With r2SCAN+rVV10, we obtain for Cd₂SSe (space group P4/mmm) (remark: doubtful: it includes the strain energy of another functional's geometry) a ΔH_f of -0.69 eV/atom.